Calculated properties

film of tantalum(110) on potassium bromide (110); r2SCAN+rVV10 (remark: this method failed a lab check: a work of adhesion's change between two substrates); work of separation 0.56 J/m²; work of adhesion (at most twice the metal's surface energy) 0.56 J/m²; contact angle 143 degrees
interface between amorphous Sc₀.₆Ga₀.₄O₁.₅ and monolayer tungsten diselenide; r2SCAN with hybrid band edges (remark: a learned potential made the glass; this method failed its lab check); electron barrier 1.123 eV; hole barrier 2.538 eV